Simulation summary

B2 RuV in Pm-3m, No. 221 by DFT (PBEsol) -> elastic constant C44 108.2 GPa, polycrystalline Poisson's ratio ν (Hill average) 0.360, longitudinal sound velocity v_l (polycrystalline) 6.371 km/s, transverse wave speed c_T in a polycrystalline solid 2.979 km/s, elastic-constant Debye temperature T_D 423.5 K
chalcopyrite CuInS2 in I-42d by PET-OMAD-S (machine-learned potential) -> elastic constant C44 34.84 GPa, polycrystalline Poisson's ratio ν (Hill average) 0.360, longitudinal sound velocity v_l (polycrystalline) 4.597 km/s, transverse wave speed c_T in a polycrystalline solid 2.151 km/s, elastic-constant Debye temperature T_D 262.2 K; vs experiment: Debye temperature = 264 K (bulk)